DFT results

Q: What does BLYP give for RhKSe2 (R-3m)?
A: The calculated smallest valence-to-conduction band gap at the same k-point is 1.014 eV.

Q: What does WC give for Ag3Hf (Pm-3m)?
A: The calculated band gap is 0.0 eV.

Task: estimate the PET-OMAD-S (machine-learned potential) result for Cu4Mg2CaSr (P4/mmm) (uniaxial [100] strain of +2%).
Answer: strain energy 0.679 meV per atom and σ (uniaxial, tension positive) 0.569 GPa

Q: What does DFT-r2SCAN give for Fe3Pt2Pd3 (P-4m2) (+4.5% biaxial strain in the (001) plane, other dimensions held)?
A: The calculated band gap is 0.0 eV.

Q: What does DD-r2SCANH give for C10H16N2O3Se4 (C2/c)?
A: The calculated band gap is 4.6 eV.

Task: estimate the DFT-HSE06 result for In2Co (Cmc21) (under 7.5 GPa).
Answer: calculated band gap 0.0 eV

Q: What does HSE03 give for Y2TaNbSi2 (P-4m2)?
A: The V/N is 21 Å³/atom.

Q: What does PBEsol+DMFT give for Ni4Co3Fe (Immm)?
A: The largest paramagnetic-state d-shell local moment at long times is 2.237 μ_B and the largest instantaneous d-shell moment m_inst is 2.597 μ_B.

Task: estimate the DFT-r2SCAN result for Pb3O2Br2 (C2/m).
Answer: reciprocal of the direction-averaged inverse hole effective mass 0.714 mₑ

Q: What does DFT-PBEsol give for MnGe2SSe2 (Imm2)?
A: The maximum local spin moment is 4.094 μ_B.

Q: What does r2SCAN+D3(BJ) give for HfTa2S2Se4 (P3m1) (+1.5% biaxial strain in the (0001) plane)?
A: The out-of-plane strain normal to (0001) is -0.341 %.

Q: What does PBEsol+SOC give for AgCuPd6Fe2 (Cm)?
A: The density of states within about 0.2 eV of the Fermi energy is 0.712 states/eV per atom, the maximum local spin moment is 3.043 μ_B and the maximum on-site orbital magnetic moment (absolute value) is 0.048 μ_B.

Task: estimate the PET-MAD-S 1.6 (machine-learned potential) result for In2Al3As4P (I-4m2).
Answer: ΔH_f -0.5 eV atom⁻¹

Task: estimate the AM05 result for Ga5InAsSb5 (P3m1) (uniaxial [0001] strain of +1.2%).
Answer: calculated band gap 0.0 eV

Q: What does HISS give for MgTiCl6 (P-3) (remark: doubtful: it includes the strain energy of another functional's geometry)?
A: The relative energy E_rel (reference: R-3 ordering) is -29.03 meV per atom.

Q: What does DFT-PBEsol give for LuY7C3N (R3m) (under 4.5 GPa)?
A: The V/N is 20 Å³/atom.

Task: estimate the DFT-PBEsol result for NiMn2Si (I4/mmm).
Answer: density of states within about 0.2 eV of the Fermi energy 0.780 states/eV per atom, spin polarization near E_F 27.74 %, maximum local spin moment 2.665 μ_B, magnetocrystalline anisotropy energy (positive for an easy axis) -0.018 meV per atom, volumetric magnetocrystalline anisotropy K_mc (positive for easy axis, negative for easy plane) -0.263 MJ/m³ and orbital contribution to the magnetic moment of the most magnetic element 0.007 μ_B

Q: What does AM05 give for PbMgCd4Se4Te2 (Pmm2) (under 3 GPa)?
A: The calculated smallest valence-to-conduction band gap at the same k-point is 1.126 eV.

Task: estimate the TM result for D022 Ni3Nb (+0.75% isotropic strain within the (001) plane).
Answer: density of states within about 0.2 eV of the Fermi energy 0.427 states/eV per atom and mean magnitude of the group velocity on the Fermi surface 3.956 10⁵ m/s

Task: estimate the SOGGA result for RhLiSi2O6 (R3).
Answer: V/N 8 Å³/atom

Q: What does DFT-r2SCAN give for Ni3Ag (Pmm2)?
A: The V/N is 12 Å³/atom.

Q: What does OFR2 give for Cu2Co5Ru (Immm) (+4.5% shear deformation between [001] and [100])?
A: The magnetization M is 1.2 Bohr magnetons per atom.

Q: What does AM05 give for BaTiSb2 (Cmcm)?
A: The V/N is 31 Å³/atom.

Q: What does BEEF-vdW give for L12 SnPd3 (Pm-3m)?
A: The bulk modulus B_0 is 133 GPa.